DFT results

Nb5Pd4P4 in I4/m | r²SCAN+rVV10 | net spin moment: 0.00 Bohr magnetons per atom
LuAgMgS3 in R3m | PBEsol | net spin moment: 0.00 Bohr magnetons per atom